Computed values

Task: estimate the vdW-DF3-opt2 result for NaZn2AlS4 (sodium zinc aluminum sulfide) in No. 121.
Answer: electron effective mass 0.21 electron masses

Task: estimate the r2SCAN+rVV10 result for MgSnS2 in P63mc.
Answer: electron effective mass 0.43 electron masses

Task: estimate the r²SCAN result for In2Al5As7 in R3m (remark: doubtful).
Answer: electron effective mass 0.34 electron masses

Task: estimate the HSE result for As4 Ge1 Mg2 Si1 in No. 82 (remark: doubtful).
Answer: electron effective mass 0.55 electron masses

Q: What does r²SCAN give for Ba2 F2 S1 in No. 164?
A: The electron effective mass is 0.82 electron masses.

Q: What does HSE12s give for Pb1 S1 Se4 Zn4 in No. 160?
A: The electron effective mass is 0.90 electron masses.

Task: estimate the HISS result for Li6YLuSb4 (lithium yttrium lutetium antimonide) in No. 12 (remark: doubtful).
Answer: electron effective mass 0.32 electron masses

Task: estimate the r²SCAN result for Mg2 S3 Se1 Sr2 in No. 25.
Answer: electron effective mass 0.47 electron masses